r²SCAN on r²SCAN+rVV10 geometries predicts that the reaction Si-O + CH3OH → Si-OCH3 + H-O of one molecule with one Si-O bond in Si₂N₂O glass (at a typical Si–O–Si linkage of 114°, breaking bond 1.61 Å, target Si bonded to 3 O and 1 N, leaving O to 2 Si) (remark: not checked against measurements; a learned potential made the glass) has an energy of the molecule beside the bond before it reacts (relative to the free gas and the empty glass) of 1.99 eV. HSE06 ΔSCF on r²SCAN+rVV10 geometries predicts that a B atom (in BCl2; bonded to 2 Cl, and to 2 O of the surface) of reacted BCl3 (split into BCl2 (on Ga and O) and Cl (on Ga)) on bare β-Ga2O3(010) (coverage 0.73 per nm²) (remark: not checked against measurements; the surface is metastable, as it has a lower form; other products may be lower) has a core-level B 1s binding-energy shift (relative to B bonded to 3 Cl in gaseous BCl3) of -0.70 eV. harmonic transition-state theory on rev-vdW-DF2 gives the reaction NiCp2* → Ni(Cp)* + (Cp)* on Al-terminated Ni2Al3(10-11) (remark: this method missed its lab check on barriers; DFT didn't follow the whole path; the saddle is mainly another motion than the bond's breaking) a log10 of the forward rate constant in s⁻¹ (200 °C) of 2.4, a log10 of the forward rate constant in s⁻¹ (300 °C) of 4.3, a log10 of the forward rate constant in s⁻¹ (400 °C) of 5.6, a log10 of the backward rate constant in s⁻¹ (300 °C, per site at unit coverages) of -23.2 and a log10 of the reaction probability per collision from the gas (300 °C) of 0.0. HISS predicts that an O vacancy with added NH near the interface of SiO2 on the polar faces of 4H-SiC (0.7 Å into the amorphous SiO2 from interface 2, the C face, (000-1), of 4H-SiC against SiO2) (remark: one site in one model; the defect moves or rebonds away from this site; its rebonding leaves an atom further out short of a bond; not checked against measurements) has a binding energy (positive if bound) relative to a free NH radical (charge -2 before and after) of 4.87 eV.